Zn$_{4}$HfSnO$_{8}$ (space group P2/m, No. 10) by HSE06@PBE => calculated band gap 3.17 eV